Calculated properties

| Compound | System | Functional | Remark | Desorption energy of the etch product [eV] |
|---|---|---|---|---|
| fluorinated monoclinic ZrO2(-111), with 18.0 F per nm² | reaction Zr(OCH3)4* → Zr vacancy + Zr(OCH3)4(g) at a top Zr atom (originally bonded to 6 F; already out on the surface, 6.4 Å from its lattice site), in a rebuilt form of the surface, 1.33 nm² cell | rev-vdW-DF2//r2SCAN+rVV10 | not checked against measurements; includes a rearrangement of the surface; the surface has many rebuilt forms, and lower ones may exist; the surface is metastable, as it has a lower form | 3.17 |
| five-coordinate site of α-AlF3(01-12) | reaction Al(dmae)2* + F* → Al vacancy + AlF(dmae)2(g) (dmae = 2-dimethylaminoethoxide) at a top Al atom (originally bonded to 5 F), lateral cell area of 1.92 nm² | rev-vdW-DF2//r2SCAN+rVV10 | not checked against measurements; a state may be metastable | 4.94 |